Task: estimate the HSE result for Cs5K3S2Se2 in Cm (remark: doubtful: it includes the strain energy of another functional's geometry).
Answer: mixing energy relative to Cs<sub>4</sub>SSe and K<sub>4</sub>SSe in the R-3m structure 27.09 meV per atom